First-principles data

transition-state theory on r2SCAN+rVV10 run on methylated amorphous SiO2 (a model of SiOCH), with 2.8 Si-CH3 and 1.4 OH per nm², reaction [C2H3O2]* + Ru(dmpd)2 → dmpd* + [C2H3O2]Ru(dmpd) (Ru(dmpd)2 = bis(2,4-dimethylpentadienyl)ruthenium) at a full inhibitor layer of acetic acid (bound by AcOH + OH* → C2H3O2* + H2O; 0.7 per nm²), 1.45 nm² cell, gas at 10 Pa (remark: not checked against measurements; a higher saddle may lie on the way; a spectator ligand has slipped on or left its metal; from a constrained structure, not a true saddle; one patch of a glass that a learned potential made; the by-product is still bonded; the slab may have a lower form; with estimated vibrations) finished: log10(net TOF / s⁻¹) at 150 °C, without competing reactions = -38.0, log10(net TOF / s⁻¹) at 250 °C, without competing reactions = -30.8, log10(net TOF / s⁻¹) at 350 °C, without competing reactions = -26.0
transition-state theory on rev-vdW-DF2//r2SCAN+rVV10 run on amorphous Si3N4 with 4.3 NH2 and 4.3 NH per nm², reaction [C7H5O2]* + Ru(EtCp)2 → EtCp* + [C7H5O2]Ru(EtCp) (Ru(EtCp)2 = bis(ethylcyclopentadienyl)ruthenium) at a full inhibitor layer of benzoic acid (bound by PhCOOH + NH2* → C7H5O2* + NH3; 4.3 per nm²), 1.16 nm² cell, gas at 10 Pa (remark: not checked against measurements; from a constrained structure, not a true saddle; its edge-sharing tetrahedra may be unusually reactive; one patch of a glass that a learned potential made; the final products' energy is unknown; the slab has a lower form; with estimated vibrations) finished: log10(net TOF / s⁻¹) at 150 °C, without competing reactions = -123.3, log10(net TOF / s⁻¹) at 250 °C, without competing reactions = -100.0, log10(net TOF / s⁻¹) at 350 °C, without competing reactions = -84.2
transition-state theory on r2SCAN+rVV10 run on bare Ru(0001) surface, reaction Ru(tmm)(CO)3 → Ru(tmm)(CO)2* + CO* (Ru(tmm)(CO)3 = tricarbonyl(trimethylenemethane)ruthenium) at a full inhibitor layer of 3-hexyne (bound by hexyne → C6H9* + ½ H2; 3.2 per nm²), less one molecule per cell,, at a gas pressure of 10 Pa, in a 1.57 nm² simulation cell (remark: not checked against measurements; from a constrained structure, not a true saddle; the inhibitors move aside, over an unknown barrier; the top may be a constrained point on the way into the layer; with estimated vibrations) finished: log10(net TOF / s⁻¹) at 150 °C, without competing reactions = -8.1, log10(net TOF / s⁻¹) at 250 °C, without competing reactions = -6.8, log10(net TOF / s⁻¹) at 350 °C, without competing reactions = -5.8